DFT results

At the r2SCAN level, Ca2Rh3 (space group Cmce) shows a magnetization M of 0.05 Bohr magnetons per atom.
At the r2SCAN+U level, Y3Al3Cr2O12 (space group Ia-3d) shows a magnetization M of 0.30 Bohr magnetons per atom.
According to r2SCAN, K5IrO6 (space group C2/m) has a magnetization M of 0.00 Bohr magnetons per atom.
According to r2SCAN, Li3CrH7 (space group Cm) has a magnetization M of 0.00 Bohr magnetons per atom.
According to r2SCAN, U2Ru2Sn (space group P4/mbm) has a magnetization M of 0.66 Bohr magnetons per atom.
According to r2SCAN, Sc9C2Bi3 (space group P-3m1) has a magnetization M of 0.00 Bohr magnetons per atom.
According to r2SCAN, ScZrCoNi (space group F-43m) has a magnetization M of 0.00 Bohr magnetons per atom.
According to r2SCAN+U, SrV2SbO8 (space group C2/m) has a magnetization M of 0.00 Bohr magnetons per atom.
According to r2SCAN+U, Cs3Rb2VF9 (space group P-1) has a magnetization M of 0.07 Bohr magnetons per atom.
At the r2SCAN level, Y5Si4 (space group Pnma) shows a magnetization M of 0.26 Bohr magnetons per atom.
According to r2SCAN+rVV10, CaPaCl6 (space group R-3) has a magnetization M of 0.12 Bohr magnetons per atom.
According to r2SCAN+U+rVV10, FeOCl (space group Pmmn) has a magnetization M of 0.00 Bohr magnetons per atom.
At the r2SCAN level, EuRuCdH6 (space group F-43m) shows a magnetization M of 0.78 Bohr magnetons per atom.
At the r2SCAN level, ZrNiRhSi2 (space group I-4m2) shows a magnetization M of 0.00 Bohr magnetons per atom.
At the r2SCAN+U level, AlVMoO6 (space group P42nm) shows a magnetization M of 0.00 Bohr magnetons per atom.
At the r2SCAN+U level, PbCdNiF6 (space group P-31c) shows a magnetization M of 0.00 Bohr magnetons per atom.